Calculated properties

Q: What does r²SCAN + T-matrix give for vanadium at the Zn position in IGZO (#160) (ordered approximant, net defect charge +3 e) (remark: not checked against measurements; the defect's scattering is probably a little low; a weak resonance can come from the cell's size; the real, disordered material conducts heat much less well)?
A: The frequency of resonant phonon scattering is 2.0 THz.

Task: estimate the ωB97M-V//ωB97X-D3(BJ) result for the Br⁻ + LuBr dissociation channel of isolated LuBr2⁻ (remark: not checked against measurements).
Answer: ΔE_diss(0 K) 2.34 eV